First-principles data

* pyrite-type palladium diarsenide: HSE06 calculated band gap 0.00 eV
* HfN3NbTi [P3m1], (11-20) slab, 7.7 Å thick film: HSE06 density of states within about 0.2 eV of the Fermi level 0.285 states/eV per atom
* HfS6SnTi [Cm]: TASK hole mass (harmonic mean over directions) 0.983 m_e
* Sn3Te3Y10 [P-62m]: PBEsol density of states within about 0.4 eV of the Fermi level 0.758 states/eV per atom
* Hf2Ni2Pd2Sb4Ti [P1], Cu substituting for Ni (CuNi) (site 1 of 2), sublattice concentration 1/6: PBEsol substitution energy 0.81 eV
* ordered Cd0.8Zn0.2S0.8Se0.2 [Imm2], (1 0 0) slab, 8.1 Å thick film: LDA electron affinity 4.47 eV
* Sr2NiGe [R3m], neutral Sr vacancy (site 1 of 2), 28-atom cell: r2SCAN density of states within about 0.4 eV of the Fermi level 0.831 states/eV per atom
* Ag4Al3La2Zn [C222], neutral interstitial La (La_i), calculated in a cell of 30 atoms: r2SCAN density of states within about 0.4 eV of the Fermi level 0.542 states/eV per atom
* WPt9In2 [P4/mmm], Zn substituting for Pt (site 1 of 4), 5.56% Zn: r2SCAN-L density of states within about 0.4 eV of the Fermi level 0.516 states/eV per atom
* beryllium diphosphide (BeP2) [P21/c], (0 0 1) slab, 10.3 Å thick film: PET-OMAD-S (machine-learned potential) surface energy 1.22 J/m²
* Pd2AgSn [Fm-3m], (110) surface, 9.0 Å film: LDA (remark: doubtful: it includes the strain energy of another functional's geometry) surface energy 1.29 J/m²
* gadolinium orthovanadate (GdVO4) [I41/amd], Zr substituting for Gd (Zr_Gd), sublattice concentration 1/6: r2SCAN net spin moment of the cell 35.98 μB, largest spin moment on one atom 6.938 μB
* Al4Mo11Nb [Amm2], Ga substituting for Al (GaAl) (next to 11 Mo and 1 Nb), sublattice concentration 1/8: BEEF-vdW (remark: doubtful: it includes the strain energy of another functional's geometry) substitution energy 0.32 eV
* SeZr3 [I-4], (1 1 0) slab, 7.8 Å thick film: rMS-RPBEl (remark: doubtful: it includes the strain energy of another functional's geometry) surface energy 1.41 J/m²
* YAgAl [P-62m], (10-10) surface, 18.6 Å film: r2SCAN work function 3.18 eV
* AuAg4In [P3m1], (11-20) surface, 8.9 Å film: SOGGA (remark: doubtful: it includes the strain energy of another functional's geometry) surface energy 0.96 J/m²
* ordered Hf0.25Zr0.25Ti0.5N [P4/mmm], Mo substituting for Ti (MoTi), sublattice concentration 1/8: optB88-vdW (remark: doubtful: it includes the strain energy of another functional's geometry) substitution energy 2.95 eV
* MgO6Zn5 [C2/m]: r2SCAN calculated widest gap near the Fermi level 1.978 eV, calculated gap between filled and empty levels 1.978 eV
* NbS6Se2W3 [Imm2], vanadium substituting for W (next to 6 S), sublattice concentration 1/6: r2SCAN+D3(BJ) substitution energy -0.14 eV
* CdI2-type calcium diiodide [P-3m1], isolated sheet, 4-layer-thick film: HSE06+D3 cleavage energy 0.12 J/m²
* SrAgZn2In [Imm2], (100) surface, 4.3 Å film: r2SCAN surface energy 0.79 J/m²
* Al9Nb2Ta [C2/m], (1 0 0) slab, 4.3 Å thick film: LDA density of states within about 0.2 eV of the Fermi level 1.194 states/eV per atom
* Zr2TiC2 [C2/m]: PBEsol lowest optical phonon at the zone centre (negative if imaginary) 178.5 cm⁻¹
* Zr2NbVO8F2 [Cm]: LDA+U (remark: doubtful) hole mass (harmonic mean over directions) 6.155 m_e
* Al3B3N5P [Cm]: B3LYP (remark: doubtful: a reported test of magnetic order or of stability may not show what is said of it) calculated widest gap near the Fermi level 3.409 eV, calculated gap between filled and empty levels 3.409 eV
* H2InO5P [P-1], (1 0 0) slab, 10.4 Å thick film: HSE06 ionization potential 7.76 eV
* AuFe4Ti [F-43m], neutral Au monovacancy (VAu), 24-atom simulation cell, with respect to the elemental phases: SevenNet-l3i5 (machine-learned potential) formation energy 1.53 eV
* YMo2W2Cu3O12 [C2/m]: PBEsol (remark: doubtful) formation energy -1.73 eV per atom
* Pd3Ti4V [P4/mmm], (1 1 0) slab, 6.1 Å thick film: HSE06 work function 4.12 eV
* Hf2S4Se2Zr, neutral Zr monovacancy (VZr) in a sheet, calculated in a cell of 36 atoms: r2SCAN (remark: doubtful: the moment doesn't fit the electron count, so bands are partly filled on this k-mesh) net spin moment of the cell 1 μB, largest spin moment on one atom 0.239 μB
* Zr2Ta2WC5 [Cm], Ti substituting for Zr (site 2 of 2), 1 in 6: HSEsol density of states within about 0.4 eV of the Fermi level 0.233 states/eV per atom
* LaSiZn [P63/mmc], (11-20) slab, 8.3 Å thick film: HSE12s density of states within about 0.2 eV of the Fermi level 0.578 states/eV per atom